DFT results

formula & space group & method & remark & result & experiment \\
\hline
In$_{2}$SnI$_{6}$ & R3 & HSE06+D3 & - & ρ$_{calc}$ 4.442 g/cm^3; nearest-neighbor distance averaged over all atoms 2.823 angstrom; lattice parameter along the a axis 7.665 angstrom; average nearest-neighbor distance at the 4-coordinate In site 2.769 angstrom & - \\
BaSr$_{3}$Pb$_{4}$Bi$_{4}$S$_{2}$ & Amm2 & r2SCAN & - & ρ$_{calc}$ 6.788 g/cm^3; nearest-neighbor distance averaged over all atoms 3.000 angstrom; lattice parameter along the a axis 7.749 angstrom; lattice constant b 7.746 angstrom; c-axis lattice parameter 17.35 angstrom; average nearest-neighbor distance at the 2-coordinate Pb site 2.741 angstrom & - \\
Cu$_{8}$SiGe$_{3}$S$_{12}$ & P1 & r2SCAN & - & ρ$_{calc}$ 4.159 g/cm^3; nearest-neighbor distance averaged over all atoms 2.214 angstrom; lattice parameter along the a axis 6.333 angstrom; lattice constant b 6.467 angstrom; c-axis lattice parameter 11.11 angstrom; average first-shell bond length around the Cu site 2.438 angstrom & - \\
Ti$_{4}$VSn$_{3}$ & I4/mmm & r2SCAN & - & ρ$_{calc}$ 6.827 g/cm^3; nearest-neighbor distance averaged over all atoms 2.894 angstrom; lattice parameter along the a axis 4.215 angstrom; c-axis lattice parameter 16.39 angstrom; average first-shell bond length around the Sn site 3.095 angstrom & - \\
Ti$_{2}$S$_{3}$Se & Pm & r2SCAN+D3(BJ) & - & ρ$_{calc}$ 3.785 g/cm^3; nearest-neighbor distance averaged over all atoms 2.433 angstrom; lattice parameter along the a axis 5.815 angstrom; lattice constant b 3.434 angstrom; c-axis lattice parameter 5.951 angstrom; conventional unit-cell parameter β 90.08 degrees & - \\
WMoCo$_{8}$Al$_{2}$ & P3m1 & PBEsol & - & ρ$_{calc}$ 9.696 g/cm^3; nearest-neighbor distance averaged over all atoms 2.401 angstrom; lattice parameter along the a axis 4.618 angstrom; c-axis lattice parameter 7.467 angstrom; average nearest-neighbor distance at the 16-coordinate W site 2.736 angstrom & - \\
BaSn & P6$_{3}$/mmc & r2SCAN & - & ρ$_{calc}$ 4.871 g/cm^3; nearest-neighbor distance averaged over all atoms 3.359 angstrom; lattice parameter along the a axis 5.727 angstrom; c-axis lattice parameter 6.145 angstrom; average nearest-neighbor distance at the 8-coordinate Sn site 3.503 angstrom & - \\
SiSSe & P222$_{1}$ & HSE06+D3 & - & ρ$_{calc}$ 3.235 g/cm^3; nearest-neighbor distance averaged over all atoms 2.192 angstrom & SiSSe (phase not stated): density = 2.67 g/cm³ (orthorhombic, shock-synthesised, X-ray density) \\
Si$_{2}$C$_{3}$ & Imma & r2SCAN+D3(BJ) & - & ρ$_{calc}$ 2.787 g/cm^3; nearest-neighbor distance averaged over all atoms 1.662 angstrom; lattice parameter along the a axis 2.507 angstrom; lattice constant b 20.21 angstrom; c-axis lattice parameter 4.336 angstrom; average first-shell bond length around the Si site 1.946 angstrom & - \\
ZnHg6Te7 & R3m & r2SCAN & - & ρ$_{calc}$ 7.421 g/cm^3; nearest-neighbor distance averaged over all atoms 2.804 angstrom; lattice parameter along the a axis 4.605 angstrom; c-axis lattice parameter 79.01 angstrom; average nearest-neighbor distance at the 4-coordinate Zn site 2.731 angstrom & - \\
Ta$_{2}$PtNiCu$_{2}$Al$_{2}$ & P$\bar{4}$m2 & r2SCAN & - & ρ$_{calc}$ 11.65 g/cm^3; nearest-neighbor distance averaged over all atoms 2.616 angstrom; lattice parameter along the a axis 4.262 angstrom; c-axis lattice parameter 6.253 angstrom; average nearest-neighbor distance at the 14-coordinate Ta site 2.818 angstrom & - \\
Cd$_{2}$Sn$_{2}$Sb$_{3}$P & C2 & PBEsol & - & ρ$_{calc}$ 5.630 g/cm^3; nearest-neighbor distance averaged over all atoms 2.642 angstrom; lattice parameter along the a axis 13.96 angstrom; lattice constant b 6.385 angstrom; c-axis lattice parameter 6.321 angstrom; conventional unit-cell parameter β 116.0 degrees & - \\
SrAu$_{2}$GeTe$_{4}$ & I222 & PBEsol & - & ρ$_{calc}$ 7.391 g/cm^3; nearest-neighbor distance averaged over all atoms 2.740 angstrom; lattice parameter along the a axis 7.328 angstrom; lattice constant b 7.697 angstrom; c-axis lattice parameter 8.481 angstrom; average nearest-neighbor distance at the 2-coordinate Te site 2.640 angstrom & - \\
RhCuAl4 & C2/m & r2SCAN & - & ρ$_{calc}$ 5.421 g/cm^3; nearest-neighbor distance averaged over all atoms 2.612 angstrom; lattice parameter along the a axis 8.581 angstrom; lattice constant b 3.559 angstrom; c-axis lattice parameter 5.857 angstrom; conventional unit-cell parameter β 110.0 degrees & - \\
AlGaSSe$_{2}$ & P1 & HSE06 & - & ρ$_{calc}$ 3.456 g/cm^3; nearest-neighbor distance averaged over all atoms 2.295 angstrom; lattice parameter along the a axis 6.974 angstrom; lattice constant b 7.003 angstrom; c-axis lattice parameter 11.28 angstrom & - \\
Ag$_{2}$FeSe$_{2}$O$_{6}$ & R$\bar{3}$m & PBEsol & not the ground state & ρ$_{calc}$ 6.091 g/cm^3; nearest-neighbor distance averaged over all atoms 1.898 angstrom; lattice parameter along the a axis 5.563 angstrom; c-axis lattice parameter 16.04 angstrom; average nearest-neighbor distance at the 3-coordinate Ag site 2.496 angstrom & - \\